MACE-MPA-0 (machine-learned potential) predicts that B31 nickel monosilicide (100) (10.1 Å slab) has a surface energy of 2.04 J/m^2.

PET-OMAD-S (machine-learned potential) gives AlBN2 (11-20) (P3m1, no. 156) (5.7 Å slab) a surface energy of 0.79 J/m^2.

PBEsol predicts that ordered PbTe0.5S0.5 (110) (P4/mmm, no. 123) (12.6 Å slab) has a surface energy of 0.13 J/m^2.

PBE+D3(BJ) predicts that the (11-20) surface of alpha-LiAlO2 (R-3m) (5.6 Å film) (remark: doubtful: it includes the strain energy of another functional's geometry) has a surface energy of 2.69 J/m^2.

PET-MAD-S 1.6 (machine-learned potential) predicts that NbTa2Ge6 (001) (C222, no. 21) (6.7 Å slab) has a surface energy of 1.72 J/m^2.

LDA gives hafnium(IV) oxide (100) (P4_2/nmc, no. 137) (7.1 Å slab) (remark: doubtful: it includes the strain energy of another functional's geometry) a surface energy of 1.41 J/m^2.

MEAM (force field) predicts that Fe3Mn2 (001) (Fmmm, no. 69) (9.9 Å slab) has a surface energy of 2.32 J/m^2.

PBEsol predicts that ThCr2Si2-type Pd2BaAs2 (100) (I4/mmm, no. 139) (6.7 Å slab) has a surface energy of 0.84 J/m^2.